compound	system	functional	remark	result
interstitial O near the interface of SiO2 on the polar faces of 4H-SiC (model 3)	5.6 Å into the 4H-SiC from interface 1, the Si face, (0001), of 4H-SiC against SiO2, bonded to 1 C + 2 Si at charge +2, bonded to 4 Si at charge -2, Fermi level at the VBM of 4H-SiC, against O2 molecules	HISS	one site in one model; its depth differs with its charge; not checked against measurements	ΔHf (q = +2) 0.33 eV; ΔHf (q = +1) 0.13 eV; ΔHf (q = -2) 6.93 eV
C2H5 on Ir(111) + 2.5 Me-amd/nm² precoverage	1.61 nm² cell, Me-amd: N,N'-dimethylacetamidinate	optB88-vdW//rev-vdW-DF2	the same calculation in rev-vdW-DF2 missed its lab check on clean surfaces	formation energy relative to CH4(g) and H2(g) 0.73 eV
OH adsorbed on Si-terminated IrSi(011) (axes b < a < c) precovered with 5.1 OH per nm²	periodic surface cell of 1.57 square nanometres	optB88-vdW//rev-vdW-DF2	the same calculation in rev-vdW-DF2 missed its lab check on clean surfaces; the layer rearranges into a higher form than its reference, and a lower one may exist	formation energy relative to H2O(g) and H2(g) -0.15 eV; ΔE_ads relative to the clean surface (positive = weaker adsorption) 1.15 eV
Al(acac)(CH3) adsorbed on Rh(100)	acac: acetylacetonate	rev-vdW-DF2	this method missed its lab check	formation energy relative to Al(s), CH4(g), H2O(g) and H2(g) 1.38 eV
cyclo-CH2CH2CH2CH2CH2CH adsorption structure on Ti5Si3(0001) with Si/Ti surface termination	-	rev-vdW-DF2	this method missed its lab check; the program warned about an electronic state	formation energy relative to CH4(g) and H2(g) 2.72 eV
interstitial O in amorphous In-Ga oxide (In:Ga = 1:5)	at a site where it rests at charge 0 as a peroxide ion, with O bonded to Ga at 1.87 Å, Ga at 2.12 Å, and O bonded to Ga at 1.89 Å, Fermi level at the conduction band minimum, against ½O2	HSE06 (relaxed in HSE06)	a learned potential made the glass; not checked against measurements, and a related check on crystals missed; one site in one model; includes a lasting rearrangement of the glass	charged-state formation energy (q = -1) -0.10 eV; charged-state formation energy (q = -2) -2.00 eV
SiHCl2* on NbSi2(10-12) (Si-terminated) with 6.5 Br per nm² pre-adsorbed	periodic surface cell of 1.53 square nanometres	rev-vdW-DF2	this method missed its lab check on clean surfaces; the surface itself rearranges	ΔEf (vs. HCl(g), SiH4(g), H2(g)) -1.34 eV; ΔE_ads relative to the clean surface (positive = weaker adsorption) 1.14 eV
In in place of Si near the interface of amorphous SiO2 atop amorphous InGaZnO4 in model 2	3.0 Å into the amorphous SiO2 from interface 1, at a site bonded to 4 O, Fermi level at the VBM of amorphous InGaZnO4, against tetragonal In and Si	HISS	one site in one model; a hybrid's energy for a metal is a doubtful reference; not checked against measurements	ΔHf (q = +1) 6.58 eV; ΔHf (q = 0) 8.02 eV; ΔHf (q = -1) 9.30 eV
near-interface carbon interstitial in Al2O3/4H-SiC(0001)	0.6 Å into the amorphous Al2O3 from interface 2, the C face, (000-1), of 4H-SiC against Al2O3, bonded to 1 C + 1 O at charge +2, bonded to 1 Al + 1 C + 1 O at charge -4, Fermi level at the VBM of 4H-SiC, against graphite	HISS	one site in one model; includes a wider rearrangement of the stack; not checked against measurements	ΔHf (q = 0) -0.14 eV; ΔHf (q = -1) 3.11 eV
atomic O adsorbed on Al-terminated γ-TiAl(110) precovered with 17.5 Al per nm²	1.37 nm² cell	RPBE//rev-vdW-DF2	the same calculation in rev-vdW-DF2 missed its lab check on clean surfaces	formation energy relative to H2O(g) and H2(g) -1.51 eV; ΔE_ads relative to the clean surface (positive = weaker adsorption) -0.02 eV
V_Si defect in the near-interface region of SiO2-on-Si0.75Ge0.25(110) with Si0.75Ge0.25 pseudomorphically strained to Si	8.5 Å inside Si0.75Ge0.25 measured from interface 2, 1 Ge + 3 Si first neighbours, Fermi energy at the top of the Si0.75Ge0.25 valence band, μ_Si referenced to Si	HISS	one site in one model; a nearby site is lower; a lower state of another sort isn't counted; not checked against measurements	ΔHf (q = +1) 4.18 eV; ΔHf (q = 0) 4.21 eV; ΔHf (q = -2) 6.11 eV
F_i defect in amorphous Ga-Zn oxide, cation ratio Ga:Zn = 5:1	site where it relaxes to a fluoride ion in charge state -1, F coordinated to two Ga atoms at 1.94 and 1.96 Å, EF at the CBM, relative to ½F2	DD-PBE0	a learned potential made the glass; not checked against measurements; one site in one model	charged-state formation energy (q = -1) -4.21 eV